DFT results

r2SCAN gives Hg3SnZnTe5 in R3m (remark: doubtful) an average DOS within approximately ±0.2 eV of the Fermi level of 0.255 states/eV per atom. PBEsol gives Au2Ca2Cd3 in C2/m an average DOS within approximately ±0.2 eV of the Fermi level of 0.430 states/eV per atom. r2SCAN+D3(BJ)-ATM gives BiH6Rb in Pmmm (at 2.5 GPa) an average DOS within approximately ±0.2 eV of the Fermi level of 0.183 states/eV per atom. PBEsol gives Al2CoCu3Hf2 in P3m1 an average DOS within approximately ±0.2 eV of the Fermi level of 0.530 states/eV per atom, a G_Hill of 75.60 GPa, an aggregate Young's modulus Y (VRH) of 194.6 GPa, an elastic constant C11 of 262.2 GPa, an elastic constant C12 of 105.4 GPa and an elastic constant C13 of 93.36 GPa. PBEsol gives AuInSn in P4mm (at 4 GPa) (remark: doubtful: the k-mesh, or the interpolation on it, may be too coarse) an average DOS within approximately ±0.2 eV of the Fermi level of 0.452 states/eV per atom. HSE12 predicts that AgAlMg2 in P6_3/mmc has an average DOS within approximately ±0.2 eV of the Fermi level of 0.201 states/eV per atom. r2SCAN predicts that Ca3Y in P4/mmm has an average DOS within approximately ±0.2 eV of the Fermi level of 1.655 states/eV per atom, a mean Fermi velocity ⟨v_F⟩ of 2.176 10⁵ m/s and a total-energy difference E − E_P4/nmm of 59.41 meV atom⁻¹. rSCAN gives CaRh3Ge2 in P6/mmm (remark: doubtful: the k-mesh, or the interpolation on it, may be too coarse) an average DOS within approximately ±0.2 eV of the Fermi level of 0.301 states/eV per atom. PBEsol predicts that SnU in P6_3/mmc (remark: doubtful) has an average DOS within approximately ±0.2 eV of the Fermi level of 2.353 states/eV per atom. PBEsol gives Ca2Cu3Ga in R-3m an average DOS within approximately ±0.2 eV of the Fermi level of 0.530 states/eV per atom, a G_Hill of 33.47 GPa, an aggregate Young's modulus Y (VRH) of 86.83 GPa, an elastic constant C11 of 124.3 GPa, an elastic constant C12 of 47.77 GPa and an elastic constant C13 of 44.28 GPa. optPBE-vdW predicts that CoMo5Pd3Pt in Pmm2 has an average DOS within approximately ±0.2 eV of the Fermi level of 0.960 states/eV per atom, a spin polarisation in the vicinity of the Fermi level of 3.40 % and a maximum local spin moment of 0.422 μB. PBEsol gives Co4Ir2TaTi in Pmm2 an average DOS within approximately ±0.2 eV of the Fermi level of 0.909 states/eV per atom, a spin polarisation in the vicinity of the Fermi level of -11.33 %, a maximum local spin moment of 0.499 μB, a magnetocrystalline anisotropy K per atom (K > 0 for an easy axis) of -0.013 meV atom⁻¹, a magnetocrystalline anisotropy energy density (positive for an easy axis) of -0.163 MJ/m³ and an orbital part of the moment on the most strongly magnetic element of 0.011 μB. r2SCAN+rVV10 predicts that Ni3W4 in P6/mmm has an average DOS within approximately ±0.2 eV of the Fermi level of 1.097 states/eV per atom. r2SCAN gives SiTa in I-4m2 an average DOS within approximately ±0.2 eV of the Fermi level of 0.468 states/eV per atom and a mean Fermi velocity ⟨v_F⟩ of 6.975 10⁵ m/s. rev-vdW-DF2 gives CoMnSb3 in Cmmm an average DOS within approximately ±0.2 eV of the Fermi level of 0.663 states/eV per atom, a spin polarisation in the vicinity of the Fermi level of -35.32 % and a maximum local spin moment of 3.332 μB. LDA gives Ag3RhSr4 in R-3m (on the lattice of Ca4RhAg3) an average DOS within approximately ±0.2 eV of the Fermi level of 0.508 states/eV per atom. HSE06 predicts that CaCoGe in P4/nmm (at 6 GPa) has an average DOS within approximately ±0.2 eV of the Fermi level of 0.339 states/eV per atom. PBEsol gives Fe3RhSi4 in R3 an average DOS within approximately ±0.2 eV of the Fermi level of 0.755 states/eV per atom, a spin polarisation in the vicinity of the Fermi level of 21.15 %, a G_Hill of 113.3 GPa, an aggregate Young's modulus Y (VRH) of 291.1 GPa, an elastic constant C11 of 373.5 GPa and an elastic constant C12 of 143.1 GPa. r2SCAN gives CoGaMnTi in F-43m (-2.4% biaxial strain in the (001) plane) (remark: doubtful) an average DOS within approximately ±0.2 eV of the Fermi level of 0.847 states/eV per atom, a mean Fermi velocity ⟨v_F⟩ of 2.156 10⁵ m/s, a spin polarisation in the vicinity of the Fermi level of -36.16 %, a maximum local spin moment of 3.413 μB, an E_strain of 3.860 meV atom⁻¹ and a mean in-plane normal stress in the tension-positive convention of -1.645 GPa. PBEsol gives Fe7Ni3 in C2/m (+2% uniaxial strain along [001]) an average DOS within approximately ±0.2 eV of the Fermi level of 1.148 states/eV per atom, a spin polarisation in the vicinity of the Fermi level of -18.66 %, a maximum local spin moment of 2.405 μB, an E_strain of 1.390 meV atom⁻¹ and a longitudinal stress in uniaxial tension (+) or compression (−) of 2.130 GPa. r2SCAN predicts that Co4AgCu in Amm2 has an average DOS within approximately ±0.2 eV of the Fermi level of 0.655 states/eV per atom, a spin polarisation in the vicinity of the Fermi level of -58.70 %, a G_Hill of 55.99 GPa, an aggregate Young's modulus Y (VRH) of 150.6 GPa, a maximum local spin moment of 2.021 μB and an isotropic Poisson ratio (VRH) of 0.345. HSE06 predicts that Cd3HgS4 in Pm-3m has an average DOS within approximately ±0.2 eV of the Fermi level of 0.099 states/eV per atom. LDA (VWN) predicts that Ti6NiBi2 in P-62m has an average DOS within approximately ±0.2 eV of the Fermi level of 0.943 states/eV per atom. PBEsol predicts that Pd2Se in P63/mmc (on the lattice of Pd2Te) has an average DOS within approximately ±0.2 eV of the Fermi level of 0.717 states/eV per atom.